Calculated properties

compound & symmetry & functional & rms displacement along one axis at 298 K (Sr) [Å] & rms displacement along one axis at 298 K (Al) [Å] & rms displacement along one axis at 298 K (P) [Å] \\
\hline
SrAl2P2 & P63/mmc & r²SCAN & 0.087 & 0.087 & 0.082 \\